Computed values

MoW2O9 [Cmmm, No. 65] (-1.5% uniaxial strain along [010]) was studied in DFT (PBEsol), where its atomic volume equals 14.9 Å³ per atom.
ordered Si0.5Sn0.5 [P63mc, No. 186] was studied in PET-OMat-S (machine-learned potential), where its atomic volume equals 28.0 Å³ per atom.
YScO3 [P3m1] was studied in PET-OMat-S (machine-learned potential), where its atomic volume equals 12.6 Å³ per atom.
Within SevenNet-l3i5 (machine-learned potential), AlInCdO4 [R3m, No. 160] is found to have an elastic tensor component C44 of 26.83 GPa, a ν (Hill average) of 0.380, a longitudinal acoustic velocity (polycrystalline average) of 5.853 km/s, a transverse wave speed c_T in a polycrystalline solid of 2.577 km/s and a Debye temperature from elastic wave velocities of 371.0 K.